Calculated properties

| Crystal | Symmetry | System | Theory | Remark | Result |
|---|---|---|---|---|---|
| bare GaAs(001)-c(4×4) (β structure) | - | reaction GaCl(g) → GaCl* (adsorption of a growth species), surface cell area 1.28 nm² | HSE06-D3(BJ)//r2SCAN+rVV10 | not checked against measurements; includes a rearrangement of the surface | adsorption energy (negative if bound) -1.32 eV |
| monoclinic HfO<sub>2</sub> | P2<sub>1</sub>/c | Si<sub>Hf</sub>, total magnetic moment 0 μB for q = 0 and 1 μB for q = -1, metastable configuration at q = 0 | HSE06 | one vibration describes it poorly; from an extrapolated curve; such values missed their lab check | Huang Rhys factor (charge -1, from the geometry of charge 0) 68 |
| w-ZnO:Be with Be at 8.33% of cation sites | - | (0001) film, equibiaxial strain -1%, one SQS realization, cell contents Zn<sub>44</sub>Be<sub>4</sub>O<sub>48</sub> | r2SCAN+rVV10 | - | volume per cation site 22.18 Å³; c/a ratio 1.644; mean internal parameter u 0.3745; mean in-plane stress (positive if tensile) -2.4 GPa |
| interstitial F at the coincidence interface of RuAl(110) with Ti-terminated TiN(111) | - | one solute atom per 1.64 nm², matched at 13:21 surface cells, rotated by 11.3°, TiN strained by 1.7% and -1.2% | PBEsol | the same calculation in r2SCAN missed its lab check; an idealized interface, with no sites tried inside the TiN; the conductor would break within itself first | Rice-Wang change in the work of separation per solute atom (negative if embrittling) (solute on the RuAl fracture surface) -1.48 eV |